Simulation summary

Within HSE06, the Si_Ga–V_Ga pair in β-Ga2O3 (lowest-energy configuration for each charge state) (remark: not checked against measurements) is found to have an Ω_rel for q = -2 with EF at the valence-band maximum of -4.4 Å3, a V_rel (q = -2, EF = CBM) of -19.2 Å3, a slope of defect formation energy vs. (001) biaxial tensile strain, charge state -2, Fermi level at VBM of 189 meV/% and a dE_f/dε (uniaxial stress ∥ [100], tensile ε > 0, q = -2, EF = E_VBM) of -88 meV/%.